| formula | system | functional | remark | ΔE<sub>ads</sub> (negative means binding) [eV] |
|---|---|---|---|---|
| MoCl<sub>5</sub> on α-cristobalite SiO<sub>2</sub>(101) with 4.9 single silanols per nm² | molecular adsorption, coverage 0.61 nm⁻² | RPBE-D3//r2SCAN+rVV10 | the same calculation in r2SCAN+rVV10 missed its lab check | -0.71 |